With AFQMC on cohesion (against r2SCAN), we obtain for MoBeN2 [R3m, no. 160] a ΔE_coh (AFQMC − DFT) of 0.20 eV per atom. With r2SCAN+rVV10, we obtain for Cr3CaRbCs3I12 [R-3, no. 148] a maximum on-site magnetic moment of 3.74 μ_B, a magnetization of 0.18 T and an energy of the lowest non-ferromagnetic order relative to the ferromagnetic state of 11 meV per magnetic atom. Calculations on B5O3N3 [Cc, no. 9] with r2SCAN yield a shear modulus of 44 GPa and a Young's modulus of 112 GPa. With a learned potential, quasi-harmonic to first order, on a structure that the potential relaxed and DFT didn't, we obtain for Hf3W2Tc4Zn [P4/mmm] an αL (directional avg., 300 K, ML potential) of 6.1 10⁻⁶/K, an average coefficient of linear thermal expansion between 300 and 1000 K from a machine-learned interatomic potential of 6.4 10⁻⁶/K, an average Grüneisen parameter at 300 K from a machine-learning potential of 1.60, an αV KT (300 K, ML potential) of 3.80 MPa/K, an a-axis CTE at 300 K (MLIP) of 5.2 10⁻⁶/K and a linear thermal expansion coefficient along the b axis at 300 K from a machine-learned potential of 5.2 10⁻⁶/K. With r2SCAN+rVV10, we obtain for Pt3CTe [P21, no. 4] a magnetization M of 0.00 Bohr magnetons per atom. With r2SCAN+rVV10, we obtain for Mn2Te2Se [Cmcm, no. 63] a cell volume per atom of 24.5 Å³ per atom. Calculations on Mn4NbP5 [P-6m2, no. 187] with r2SCAN yield a density of 5.32 g/cm³, an E_compound − E_competing phases of -4 meV per atom, an atomization energy per atom of 4.30 eV per atom and a Fermi-level density of states of 0.36 per eV per atom. With r2SCAN+rVV10, we obtain for PdHgTl4Se4 [I-4, no. 82] a cell volume per atom of 28.2 Å³ per atom. Calculations on the (201) surface of Cs4(CN)I3 [Cm] with r2SCAN yield a surface energy γ of 0.15 J m⁻². Calculations on SiB2CS2 [P3m1, no. 156] with r2SCAN yield a density of 2.65 g/cm³, an E_compound − E_competing phases of 53 meV per atom and an atomization energy per atom of 5.50 eV per atom. Calculations on Ni2Fe3Si3 [P63/mcm, no. 193] with PBEsol yield a shear modulus of 90 GPa and a Young's modulus of 236 GPa. Calculations on HfNpPa2Bi2O12 [C2/m, no. 12] with HSE06 yield a HSE06 Young's modulus of 211 GPa, a G_HSE06 of 80 GPa, a HSE06 bulk modulus of 205 GPa and an acoustic impedance of 57.2 MRayl.